First-principles data

Task: estimate the HISS result for Ga on Zn's site next to a vacancy of In in InGaZnO4 (P2/m) (with its cations ordered, on the In site with 6 O neighbours at a mean 2.19 Å, net spin 1 μB at charge +1 and 2 μB at charge 0, in a metastable form at charge +1) (remark: may be a broken-symmetry spin state; one charge is never the lowest (negative U); the same atoms are lower as another defect; this method missed its lab check).
Answer: transition level ε(0/+1) measured from the VBM 1.13 eV and transition level ε(0/+1) measured down from the CBM 2.91 eV

Task: estimate the G₀W₀@r²SCAN + r²SCAN relaxation energies result for a platinum-on-gallium substitution in gallium aluminum phosphide (GaAl₃P₄) (P4̄3m, #215) (alloy with ordered site occupancies) (remark: spin-orbit coupling matters here, and is left out; less sure for a partly filled d or f shell; a charge may not be stable; a doubtful quasiparticle; not converged with the cell's size; not checked against measurements).
Answer: transition level ε(+1/+2) measured from the VBM 0.27 eV

Task: estimate the HSEsol result for a strontium-on-lanthanum substitution in rhombohedral LaAlO₃ (charge-state-specific ground-state geometry) (remark: rough, as the host's stress is far from linear; not checked against measurements).
Answer: d(ET − EV)/dp, 0/-1 level 0 meV/GPa and shift per unit pressure of the (0/-1) trap depth measured from the conduction band edge, EC − ET -11 meV/GPa

Task: estimate the rev-vdW-DF2 result for the AlH(CH₃)₂/NiAl(110) adsorption system (Al/Ni-terminated, 7.5 CH₃/nm² preadsorbed) (A = 0.94 nm²) (remark: the layer rearranges into a lower form than its reference; an adsorbed state may be short-lived).
Answer: q_ads (Bader) 0.11 e, work function change upon adsorption, ΔΦ 0.23 eV and highest harmonic wavenumber of the adsorbate 3115 cm⁻¹

Q: What does RPBE give for a regular Hf–O bond near the HfSiO₄/Si(001) interface (1.4 Å into the amorphous HfSiO4 from interface 1, the upper (001) face of Si against HfSiO4, total charge 0, reaction: Hf-O + H2O → Hf-OH + H-O) (remark: one path at one site in one model; the bonds that change differ from those named; not checked against measurements)?
A: The forward reaction barrier is 1.67 eV, the energy of the transition state relative to the final state is 0.58 eV and the energy difference between final and initial states, E_f − Ei is 1.09 eV.

Task: estimate the rev-vdW-DF2 result for the reaction SiCl4* → SiCl3* + Cl* on Si-terminated TaSi2(10-12) precovered with 11.8 Si per nm² (1.53 nm² cell) (remark: this method missed its lab check on clean surfaces' barriers; DFT didn't follow the whole path).
Answer: energy barrier for the surface reaction from the adsorbed initial state 0.53 eV and TS energy vs. gas-phase reactant 0.05 eV

Q: What does HSE06 on r²SCAN geometries give for an O atom (bonded to 3 Ga at 1.81 to 2.06 Å) in amorphous In-Ga oxide (In:Ga = 1:5) (defect-free, quenched sample 3) (remark: such values missed their lab check; a learned potential made the glass)?
A: The ¹⁷O QCC (C_Q) is 5.41 MHz.

Q: What does RPBE ΔSCF on r²SCAN+rVV10 geometries give for a C atom (bonded to 3 H and Si; one of 3 alike) of intact adsorbed SiMe3(NEt2) on clean W(110) surface (surface coverage 0.88 nm⁻²) (remark: not checked against measurements)?
A: The core-level C 1s binding-energy shift (relative to C bonded to 3 H and Si in gaseous SiMe3(NEt2), after adding the adsorbate-free surface's work function) is -0.69 eV.

Q: What does HSE06 + one-dimensional multiphonon theory give for a defect pair of a gallium vacancy and a calcium-on-gallium substitution in beta-Ga₂O₃ (C2/m, #12) (Ga sites: CN = 4 to O, d_avg = 1.84 Å, and CN = 6 to O, d_avg = 2.00 Å, M = 0 μB (q = -2), 1 μB (q = -3), metastable at q = -2) (remark: one charge is never the lowest (negative U); may be a broken-symmetry spin state; the pair isn't bound at some charges; an unsure charge correction; the carrier's state changes on the way, so the curve is extrapolated; the carrier changes its orbital on the way; from an extrapolated curve; such values missed their lab check badly, and real capture can be far faster)?
A: The electron capture cross-section σn at 300 K via direct multiphonon emission, defect charge q = -2 before capture is 2.5e-21 cm², the electron capture cross-section σn at 150 K via direct multiphonon emission, defect charge q = -2 before capture is 5.7e-23 cm², the electron capture cross-section σn at 450 K via direct multiphonon emission, defect charge q = -2 before capture is 2.5e-20 cm², the electron trapping coefficient at 300 K via direct multiphonon emission, trap charge state -2 prior to capture is 5.5e-14 cm³/s and the activation energy of the electron capture cross-section near 300 K, charge state -2 is 0.15 eV.

Task: estimate the PBEsol ΔSCF on HSE06 geometries result for a Si atom (bonded to 3 N at 1.60 to 1.68 Å; 2.1 Å from the defect's centre; 6.6 Å into the amorphous Si3N4 from the interface) at an N vacancy (charge 0; spin moment 1 μB; 6.2 Å into the amorphous Si3N4 from the interface) in a stack of layer of SiO₂ on top of Si₃N₄ (remark: atoms' shifts narrowly missed their lab check; one small model of the interface; the frozen core made Si's shifts 12% too large in test molecules).
Answer: initial-state contribution to the Si 2p core-level shift relative to the same atom without the defect -0.39 eV and screening part of the defect-induced Si 2p core-level shift (same atom, with vs. without the defect) -0.13 eV

Q: What does rev-vdW-DF2 give for out-diffusion of H toward the Al-terminated γ-TiAl(110) surface (indices of the four-atom cell, the most weakly bound atom of an adsorbed layer of 10.2 H atoms/nm² (7 per cell), with the others left on the surface, from its most stable site 2.15 to 5 Å deep to that up to 2.15 Å deep) (remark: not checked against measurements)?
A: The effective barrier for the overall process, ZPE not included is 0.54 eV, the ΔE_ZPE (transition state minus initial state) is 0.05 eV and the kinetic prefactor (300 °C) is 5.4e+12 s⁻¹.

Task: estimate the HSE06 ΔSCF on r²SCAN+rVV10 geometries result for an N atom (bonded to 2 C, and to Al of the surface) of intact adsorbed pyridine on (0001) face of alpha-phase Al₂O₃, hydroxylated to 5.1 terminally bound and 5.1 bridge-bonded OH per nm² (surface coverage 0.73 nm⁻²) (remark: not checked against measurements; a bond of the surface opens).
Answer: N 1s chemical shift relative to N bonded to 2 C in gas-phase C5H5N 1.73 eV

Q: What does r²SCAN give for F on O's site next to Lu on Hf's site in monoclinic HfO2 (P21/c) (in its lowest form at each charge) (remark: the supercell may bias an open shell's anisotropy; not checked against measurements)?
A: The P_min (q = -1, EF at VBM), lowest principal value of the elastic dipole tensor Pij (P > 0 for expansion) is 5.5 eV, the intermediate principal component of the defect elastic dipole in charge state -1, Fermi energy at the valence-band maximum, positive for a defect that expands the host is 6.8 eV and the P1 in the -1 charge state for EF = Ev (elastic dipole principal values ordered P1 ≥ P2 ≥ P3, positive for dilatation of the crystal) is 12.4 eV.

Task: estimate the HSE06 ΔSCF on r²SCAN geometries result for an yttrium-on-germanium substitution in quartz-type GeO₂ (charge -1, atom: O with 1 Ge at 1.70 Å and 1 Y at 2.11 Å, 2.1 Å from the defect) (remark: such values missed their lab check).
Answer: change in oxygen 1s binding energy from its perfect-crystal value -2.27 eV

Q: What does PBEsol on r²SCAN geometries give for cobalt diffusion via vacancies in Ni₂Al₃ intermetallic (P3̄m1, #164) (occupying the Ni lattice site, associated with a missing Ni atom) (remark: not checked against measurements)?
A: The vacancy–solute binding energy, positive for attraction is 0.03 eV.

Q: What does HSE give for a defect pair of a tin substitutional and a platinum substitutional in Si-I (charge -1, spin 1/2, about C1 symmetry, nucleus: Si with 4 Si at 2.35 to 2.37 Å, 3.86 Å from the atom with the most spin) (remark: sensitive to the k-mesh)?
A: The spin-up minus spin-down electron count in the atom's Voronoi cell is 0.039 electrons, the l = 0 projected spin population in the atom's PAW sphere is 0.003 electrons, the net p-electron spin within the atom's projector augmented-wave sphere is 0.007 electrons and the d-projected spin magnetization within the atom's PAW sphere is 0.004 electrons.